Computed values

1. Nb3Co3Be2P (space group P-6): r²SCAN magnetic moment 0.00 Bohr magnetons per atom
2. La₃NbSb₅ (space group P6₃/mcm): r²SCAN magnetic moment 0.00 Bohr magnetons per atom
3. Ca₅Y₄Te₁₁ (space group R3̄m): r2SCAN+rVV10 magnetic moment 0.00 Bohr magnetons per atom
4. Ca₂YRuO₆ (space group P2₁): r²SCAN magnetic moment 0.00 Bohr magnetons per atom
5. Ba₂NiMnO₆ (space group Fm3̄m): r2SCAN+U magnetic moment 0.30 Bohr magnetons per atom
6. MoBeB (space group Cmcm): r²SCAN magnetic moment 0.00 Bohr magnetons per atom
7. PbCl₂ (space group Pca2₁): r2SCAN+rVV10 magnetic moment 0.00 Bohr magnetons per atom
8. AuP₂O₆ (space group Pbam): r²SCAN magnetic moment 0.00 Bohr magnetons per atom